Simulation summary

When a surface Zn atom (bonded to 3 O, and to C and Zn of the adsorbate; 1.5 Å below the adsorbate-free surface's top heavy atom) beside intact adsorbed ZnMe2 on bare, unpassivated amorphous InGaZnO4 (surface concentration Γ = 0.86 nm⁻²) is calculated with r2SCAN ΔSCF on r2SCAN+rVV10 geometries (remark: its lab check passed, but had no case like this; one small patch, and a learned potential made the glass; at best metastable, as a reacted form is lower), the Zn 2p3/2 core-level shift with respect to the substrate line is 0.33 eV, the initial-state contribution to the substrate-referenced zinc 2p3/2 binding-energy shift is 0.41 eV and the ΔBE_final(Zn 2p3/2) vs. substrate peak is -0.08 eV. When a surface Zn atom (bonded to 3 O, and to O of the adsorbate; 1.3 Å below the adsorbate-free surface's top heavy atom; Zn-O 1.96 to 2.00 Å, Zn-adsorbate O 1.93 Å) beside intact adsorbed acetic acid on hydroxylated wurtzite ZnO(0001), with 5.6 bridging OH per nm² (coverage 0.92 per nm²) is calculated with PBEsol ΔSCF on r2SCAN+rVV10 geometries (remark: the slab has an unscreened polarization field; the slab's own field lowers the top's lines by roughly 0.2 eV against the substrate's; at best metastable, as a reacted form is lower; a bond of the surface opens), the Zn 2p3/2 core-level shift with respect to the substrate line is -0.18 eV.